DFT results

| Crystal | Symmetry | Functional | Hole mass (harmonic mean over directions) [m_e] |
|---|---|---|---|
| monoclinic C₆H₈As₂O₄S | No. 11 | DFT (LDA) | 0.704 |